With PBEsol ΔSCF on r2SCAN+rVV10 geometries, we obtain for a surface Cu atom (bonded to 9 Cu, and to O of the adsorbate; level with the adsorbate-free surface's top heavy atom; one of 5 alike) beside reacted HNO3 (split into NO2 (on Cu) and OH (on Cu)) on bare Cu(111) (coverage 1.14 per nm²) (remark: other products may be lower) a Cu 2p3/2 core-level binding energy (CLBE, Fermi-level reference, aligned to one measured peak) of 932.39 eV and a Cu 2p3/2 chemical shift referenced to the substrate's own Cu 2p3/2 line of -0.42 eV.